{"formula": "TaRuIrCu", "sg": "Pmmm", "xc": "PBEsol", "lowest ω_opt(Γ) (< 0 if imaginary) [cm-1]": 113.2, "EPC constant λ": 0.373, "average distance an electron travels between collisions at 300 K [nm]": 5.194}
{"formula": "rhombohedral Cs1 O3 Rb1 Sn2", "sg": "R-3m, no. 166", "case": "-0.8% biaxial strain in the (10-10) plane", "xc": "SCAN+rVV10", "energy difference ΔE with respect to the unstrained lattice [meV atom⁻¹]": 0.750, "average in-plane normal stress (+ tensile, − compressive) [GPa]": -0.475}
{"formula": "Na2TaBiO6", "sg": "R3", "case": "+1.6% biaxial strain in the (0001) plane, other dimensions held", "xc": "r2SCAN", "lowest ω_opt(Γ) (< 0 if imaginary) [cm-1]": 16.99, "direction-averaged optical dielectric constant": 5.328, "mean long-wavelength refractive index": 2.308}
{"formula": "monoclinic Ag2 Cd1 Ge1 Se2 Te2", "sg": "C2, no. 5", "xc": "PET-OMAD-S (machine-learned potential)", "volume [Å3/atom]": 28.3}
{"formula": "TiCu2Ga", "sg": "Fm-3m", "xc": "r2SCAN", "ΔHf [eV per atom]": -0.27}
{"formula": "tetragonal Sc3 Ti1 Zn4", "sg": "P4/mmm, no. 123", "xc": "MACE-MPA-0 (machine-learned potential)", "Voigt–Reuss–Hill shear modulus [GPa]": 41.64, "Hill Young's modulus EH [GPa]": 104.0, "second-order elastic constant C11 [GPa]": 92.81, "second-order elastic constant C12 [GPa]": 56.38, "second-order elastic constant C13 [GPa]": 56.84, "second-order elastic constant C33 [GPa]": 96.79}
{"formula": "rhombohedral Cl1 Cs1 F6", "sg": "R-3m, no. 166", "case": "-2% uniaxial strain along [11-20]", "xc": "HISS", "volume [Å3/atom]": 18.8}
{"formula": "NiGaO3", "sg": "P63/mmc", "case": "+1% biaxial strain in the (11-20) plane, other dimensions held", "xc": "SevenNet-0 (machine-learned potential)", "energy difference ΔE with respect to the unstrained lattice [meV atom⁻¹]": 1.957, "average in-plane normal stress (+ tensile, − compressive) [GPa]": 2.951}